Computed values

Formula & Symmetry & System & Theory & Remark & Result \\
\hline
reaction Ru(dmbd)(CO)3* → Ru(dmbd)(CO)2* + CO* on Al/Ru-terminated RuAl(110) & - & dmbd: 2,3-dimethylbutadiene & rev-vdW-DF2 & this method puts whole depositions too far uphill & reaction energy at infinite separation of the adsorbed species -1.34 eV \\
gaseous Ge(O)Me2 & - & name: dimethyloxogermanium & G0W0@ωB97X-D3(BJ)//ωB97X-D3(BJ) & not checked against measurements & E$_B$ of occupied level 8 (numbered from the HOMO, degenerate levels grouped) 23.1 eV; E$_B$ of occupied level 9 (numbered from the HOMO, degenerate levels grouped) 23.6 eV; E$_B$ of occupied level 10 (numbered from the HOMO, degenerate levels grouped) 27.2 eV \\
the aqueous cleavage of the Si-N bond of Si(SiH3)3-NHSiH3 (a cluster model of silicon-rich nitride) by water & - & 3 further explicit waters, in pure water, associative path & r2SCAN-D4/SMD//B3LYP-D4 & this method missed its lab check; ωB97M-V's Si-N barriers are far below those from measured etch rates & maximum Gibbs energy rise from the reactants or any minimum to a later transition state at 25 °C 90.9 kJ mol⁻¹; log10 of the reaction rate per bond in 1/s from the Eyring equation for pure water at 25 °C -3.1 \\
surface formed when 3.1 Br atoms per nm² are added to clean Ge(100) with p(2×2) dimer buckling & - & recoil ejection of Br from the surface, primary knock-on atom Br in the topmost position, 1 Br–Ge bond to the slab, directed along the normal toward vacuum, 1.28 nm² cell, 0 K & RPBE on r2SCAN geometries & the same calculation in r2SCAN missed its lab check on differences between elements' cohesive energies & energy required to fully detach neutral Br without re-optimisation of any atomic positions 2.88 eV \\
β-Si$_3$N$_4$(0001) with a mixed termination of 6.0 NH$_2$ nm⁻² and 6.0 NH nm⁻² & - & etch step (*N)2(*NH)Hf(NH2) + HCl(g) → (*N)2(*NH)HfCl + NH3(g) (HCl replacing NH2; Hf in place of the reacting Si atom; the site also has a dative bond to *NH), simulation box with 1.50 nm² in-plane area & rev-vdW-DF2//r2SCAN+rVV10 & not checked against measurements & E(separated products) − E(separated reactants) -1.40 eV; energy of reaction from infinitely separated reactants to surface-bound products prior to desorption -1.79 eV; E$_{des}$ of the gaseous product 0.39 eV \\
Ni2Al3 & P-3m1 & Be migration by the vacancy mechanism, on Al's site, paired with a vacancy of Al & RPBE on r2SCAN geometries & not checked against measurements & vacancy–solute binding energy, positive for attraction -0.07 eV \\
bare Ru(0001) & - & band of the C-C stretch of CH bonded to two C and Ru (the highest in wavenumber of 5 such; 2 modes per cell) at the reacting site after the step RuCp2 → Ru(C5H5)* + C5H5*, 1.0 nm² cell & rev-vdW-DF2 & the product may have lower forms & mean length of the bonds involved in the stretch 1.431 Å \\
reaction Ti(N(CH3)2)3Cp(g) + SiCl4(g) + 8 H2(g) → TiSi(s) + 3 HCN(g) + 8 CH4(g) + 4 HCl(g) & - & - & CCSD(T) with measured sublimation enthalpies and rev-vdW-DF2's formation energy of the solid & - & heat of reaction at 298 K (ΔH) 0.78 eV \\
non-crystalline Ga-Zn oxide of metal composition Ga:Zn = 5:1 & - & Zn atom (bonded to 4 O; to 5 O without the defect; 3.73 Å from the defect) at interstitial H (charge +1; as a hydroxyl; nearest metals Ga at 2.5 Å, Ga at 2.5 Å, Ga at 2.8 Å, Zn at 3.1 Å and Zn at 3.3 Å) & HSE06 on r2SCAN geometries & such values missed their lab check; a learned potential made the glass & ⁶⁷Zn quadrupole coupling constant (C_Q) 22.4 MHz \\
a regular Al-O bond near the interface of Al2O3 on As-terminated In0.5Ga0.5As(001) & - & 1.0 Å into the amorphous Al2O3 from interface 1, the upper As-terminated (001) face of In0.5Ga0.5As against Al2O3, total charge 0, reaction: Al-O + NH3 → Al-NH2 + H-O & HISS + transition-state theory with a kT/h prefactor & one path at one site in one model; the bonds that change differ from those named; an end point may not be fully relaxed; the products have a lower arrangement; not checked against measurements & log10 k$_r$ (s⁻¹, ZPE-corrected, T = 125 °C) 9.7; log10 k$_r$ (s⁻¹, ZPE-corrected, T = 400 °C) 11.2 \\
bare θ-TaN(0001), ending in Ta & - & C atom (in C2H6Si; bonded to 3 H and Si, and to Ta of the surface) of reacted SiMe3Cl (split into C2H6Si (on Ta), CH3 (on Ta) and Cl (on Ta)), coverage 1.12 per nm² & r2SCAN ΔSCF on r2SCAN+rVV10 geometries & not checked against measurements; the surface is metastable, as it has a lower form; other products may be lower & vacuum-referenced C 1s binding-energy shift (work function of the adsorbate-free surface added) vs. C bonded to 3 H and Si in gas-phase trimethylsilyl chloride -1.21 eV; initial-state part of the C 1s shift (relative to C bonded to 3 H and Si in gaseous SiMe3Cl, after adding the adsorbate-free surface's work function) 1.78 eV; final-state (screening) part of the C 1s shift (relative to C bonded to 3 H and Si in gaseous SiMe3Cl, after adding the adsorbate-free surface's work function) -2.99 eV \\
aminated m-HfO$_2$(001) (bridging NH$_2$: 3.8 nm⁻², bridging OH: 3.8 nm⁻²) & - & band of the antisymmetric N-H stretch of NH2 bonded to two Hf (2 modes per cell) at the reacting site before the step N-H* + MoO2Cl2 → N-MoO2Cl* + HCl, computational cell 1.1 nm² in area & DFT-PBEsol & - & mean length of the bonds involved in the stretch 1.024 Å \\
platinum dialuminide & Fm$\bar{3}$m, cubic & vacancy-mediated titanium diffusion, occupying the Al lattice site, associated with a missing Al atom & optB86b-vdW on r2SCAN geometries & not checked against measurements; activation energies built on it missed their lab check & migration energy for three-dimensional diffusion 1.08 eV; energy of the highest solute–vacancy exchange transition state above the lowest-energy solute–vacancy pair 0.97 eV \\
α-quartz SiO$_2$(0001) with a silanol number of 9.7 OH/nm² (all geminal) & - & etch step (*O)SiF3 + H(g) → *O• + SiHF3(g) (H• breaking the last Si-O back bond, from the Si side; once the site has reacted with 1 HF), simulation box with 1.44 nm² in-plane area & r2SCAN+rVV10 & this method missed its lab check on barriers; a lower path may exist; semilocal DFT tends to lower or remove radicals' barriers & activation energy from the adsorbed state 1.76 eV; E(TS) − E(separated reactants) 1.70 eV; reverse activation energy relative to the adsorbed products 0.08 eV; overall E$_a$ (max. rise from any state to a later one, incl. desorption) 2.14 eV \\
non-crystalline In-Ga oxide of metal composition In:Ga = 1:5 & - & Ga atom (neighbours O at 1.84, 1.88, 1.94, 1.95 and 2.30 Å; nearest metal Ga at 2.81 Å; 4.32 Å from the defect) at an O vacancy with one H 3.0 Å away (charge 0; as H on metal; the missing O was bonded to 3 Ga; the metals nearest to the vacant site are Ga at 1.6 Å, Ga at 1.8 Å, Ga at 2.2 Å, Ga at 3.5 Å and Ga at 3.5 Å) & HSE06 on r2SCAN geometries & a learned potential made the glass; this form is never the stable one in HSE06 & local s spin magnetization inside the PAW sphere 0.003 electrons; p component of the local spin magnetization in the PAW sphere 0.003 electrons; d contribution to the atomic spin moment inside the PAW sphere 0.001 electrons \\
redox couple [WOF$_3$(H$_2$O)$_2$] + H⁺ + e⁻ ⇌ [WF$_3$(OH)(H$_2$O)$_2$] (aq) & - & - & LC-ωPBE-D3(BJ)/SMD//B3LYP-D4 with no outer waters & the same calculation in ωB97M-V/SMD missed its lab check; the method's mean absolute error on like measurements is 0.44 V & standard reduction potential vs. SHE -0.69 V \\